r2SCAN predicts that a regular Si-Si bond with added H and F near the interface of SiO2 on Si(001) (model 2) (1.9 Å into the Si from interface 1) (remark: one site in one model; not checked against measurements) has a passivation reaction energy (negative if exothermic) exchanging atoms with H$_{2}$ molecules and F$_{2}$ molecules at a Fermi level at mid-gap of Si of -4.22 eV and a passivation reaction energy (negative if exothermic) from HF (Fermi level at mid-gap of Si) of -1.41 eV.